DFT results

formula; space group; theory; result
rhombohedral InTeI; R3m, No. 160; r2SCAN+rVV10; "electron effective mass for density of states calculations 0.49 m_0; minimum directional electron effective mass 0.24 m_0; heaviest principal electron mass 0.25 m_0; vertical energy gap from the conduction band edge to the next band up 3.06 eV; hole DOS mass 2.58 m_0; hole effective mass in the lightest direction 0.73 m_0"
orthorhombic Ca3SnH2; Cmcm, No. 63; r2SCAN, averaged at 300 K; average hole effective mass 0.52 m_0
orthorhombic Pb2FeVO6; Amm2, No. 38; r2SCAN+U; atomic volume 12.7 Å^3/atom
tetragonal TbPd2P2; I4/mmm, No. 139; r2SCAN; atomic volume 16.5 Å^3/atom
tetragonal Nb4CuSi; P4/mcc, No. 124; r2SCAN; "density 7.93 g/cm³; ΔE vs. competing phases 52 meV atom⁻¹; cohesive energy 6.00 eV per atom; electronic density of states at the Fermi level N(EF) 0.85 per eV per atom"
ThAg2As2; P-3m1; r2SCAN; atomic volume 22.8 Å^3/atom
AgNbBr6; R-3; PET-MAD, harmonic (on a structure that the potential relaxed and DFT didn't); "lowest Γ-point optical phonon frequency from a machine-learned potential (negative if imaginary) 36 cm^-1; highest zone-centre mode wavenumber from an ML force field neglecting LO/TO splitting 217 cm^-1; lowest cell-doubling zone-boundary phonon frequency (MLIP, imaginary modes shown as negative) 24 cm^-1; frequency of the most unstable phonon mode with a machine-learned interatomic potential (negative, or 0 if all modes are stable) 0 cm^-1; MLIP maximum phonon frequency 272 cm^-1; mean phonon frequency ⟨ω⟩ (MLIP) 107 cm^-1"
monoclinic AgNbMoO6; P21, No. 4; r2SCAN with independent particles and HSE06's gap; "high-frequency dielectric constant ε∞ in the independent-particle approximation 5.63; Abbe number Vd 15.0; spread in the absorption edge across light polarizations 0.09 eV; optical absorption coefficient α at 589 nm 0.00 per μm"
holmium pyrogermanate pyrochlore; -; r2SCAN; atomic volume 10.9 Å^3/atom
monoclinic RbAs2F7; C2, No. 5; r2SCAN; formation energy from the elements -2.46 eV per atom
monoclinic Cs2PbSe2; C2/c, No. 15; PBE; atomic volume 45.0 Å^3/atom
monoclinic Tb2TaWC3; Cm, No. 8; PET-OMat, quasi-harmonic to first order, on a structure that the potential relaxed and DFT didn't; "direction-averaged linear CTE at 300 K (MLIP) 6.6 10⁻⁶/K; average linear CTE (300–1000 K, MLIP) 7.6 10⁻⁶/K; average Grüneisen parameter at 300 K from a machine-learning potential 1.40; αV KT (300 K, ML potential) 3.04 MPa/K"